Computed values

Compound & Symmetry & System & Method & Remark & Result \\
\hline
IGZO (InGaZnO$_4$) & P2/m & silicon–vacancy complex (Si$_{Ga}$–V$_{Ga}$), with its cations ordered, net spin 1 μB at charge +1 and 0 μB at charge 0 & DD-r²SCAN + one-dimensional multiphonon theory with HSE06 coupling & one charge is never the lowest (negative U); other routes probably dominate; such values missed their lab check badly, and real capture can be far faster & direct multiphonon electron capture cross-section at 300 K, charge state +1 5.8e-17 cm² \\
tetragonal rutile stannic oxide & - & gallium-on-tin substitution, net spin 2 μB at charge +1 and 1 μB at charge 0, in a metastable form at charge 0 & DD-r²SCAN + one-dimensional multiphonon theory with HSE06 coupling & from an extrapolated curve; such values missed their lab check badly, and real capture can be far faster & hole capture cross-section σ$_p$ at 300 K via direct multiphonon emission, defect charge q = 0 before capture 1.2e-14 cm² \\
ferroelectric orthorhombic hafnia & - & magnesium-on-hafnium substitution, net spin 1 μB at charge +1 and 0 μB at charge 0, in a metastable form at charge 0 & HSE06 + one-dimensional multiphonon theory & the same atoms are lower as another defect; from an extrapolated curve; near or past the s-wave limit, so it only shows fast capture; such values missed their lab check badly, and real capture can be far faster & hole capture cross-section σ$_p$ at 300 K via direct multiphonon emission, defect charge q = 0 before capture 2.3e-14 cm²; hole capture cross-section σ$_p$ at 150 K via direct multiphonon emission, defect charge q = 0 before capture 3.1e-14 cm²; hole capture cross-section σ$_p$ at 450 K via direct multiphonon emission, defect charge q = 0 before capture 1.9e-14 cm²; nonradiative hole capture coefficient at 300 K, direct multiphonon emission, for a centre initially in charge state 0 1.5e-07 cm³/s; thermal activation energy of σ$_p$ near 300 K, hole capture by the defect in charge state 0 -0.01 eV \\
sinoite (disilicon dinitride oxide) & - & antimony-on-silicon substitution, net spin 1 μB at charge -2 and 0 μB at charge -3, in a metastable form at charge -2 & HISS + one-dimensional multiphonon theory with HSE06 coupling & one charge is never the lowest (negative U); the same atoms are lower as another defect; the repulsion is overstated; such values missed their lab check badly, and real capture can be far faster & direct multiphonon electron capture cross-section at 300 K, charge state -2 6.5e-21 cm² \\
cubic yttria & - & vanadium-on-yttrium substitution, on the Y site with 6 O neighbours at a mean 2.28 Å, net spin 1 μB at charge +3 and 0 μB at charge +2 & HISS + one-dimensional multiphonon theory with HSE06 coupling & the host also self-traps holes; the repulsion is overstated; such values missed their lab check badly, and real capture can be far faster & hole capture cross-section σ$_p$ at 300 K via direct multiphonon emission, defect charge q = +2 before capture 7.6e-23 cm² \\
4H-silicon carbide & - & nitrogen–oxygen complex (N$_{C}$–O$_{C}$), on the hexagonal site of C and the quasi-cubic site of C, net spin 0 μB at charge +1 and 1 μB at charge 0, in a metastable form at charge +1 & HSE06 + one-dimensional multiphonon theory & one charge is never the lowest (negative U); from an extrapolated curve; other routes probably dominate; such values missed their lab check badly, and real capture can be far faster & direct multiphonon electron capture cross-section at 300 K, charge state +1 2.7e-15 cm²; direct multiphonon electron capture cross-section at 150 K, charge state +1 1.8e-16 cm²; direct multiphonon electron capture cross-section at 450 K, charge state +1 7.7e-15 cm²; nonradiative electron capture coefficient at 300 K, direct multiphonon emission, for a center initially in charge state +1 5.3e-08 cm³/s; E$_a$ of the electron capture cross section around 300 K, defect initially in charge state +1 0.08 eV \\
silicon (Si) & - & tin–fluorine complex (Sn$_{Si}$–F$_{i}$), net spin 1 μB at charge 0 and 0 μB at charge -1, in a metastable form at charge 0 & r²SCAN + one-dimensional multiphonon theory with HSE06 coupling & one charge is never the lowest (negative U); from an extrapolated curve; near or past the s-wave limit, so it only shows fast capture; such values missed their lab check badly, and real capture can be far faster & hole capture cross-section σ$_p$ at 300 K via direct multiphonon emission, defect charge q = -1 before capture 4.1e-13 cm² \\
diamond-cubic Ge & Fd-3m & B on Ge's site next to N on Ge's site, net spin 2 μB at charge -2 and 1 μB at charge -3 & HISS + one-dimensional multiphonon theory with HSE06 coupling & one charge is never the lowest (negative U); the spin is unsure; it has rearranged away from the named sites; the pair isn't bound at some charges; such values missed their lab check badly, and real capture can be far faster & direct multiphonon electron capture cross-section at 300 K, charge state -2 3e-16 cm² \\